Calculated properties

reaction CHC* → CH* + C* on Ru(0001) precovered with 3.9 CN per nm², cell cross-section 1.02 nm^2 by r²SCAN+rVV10//rev-vdW-DF2 (remark: the same calculation in rev-vdW-DF2 missed its lab check on clean surfaces' barriers) → forward barrier Ea,fwd, referenced to the adsorbed reactant 1.08 eV, activation energy of the reverse reaction from the separately adsorbed products 1.28 eV, difference in gas-referenced transition-state energy between the covered and clean surfaces (covered − clean) 0.63 eV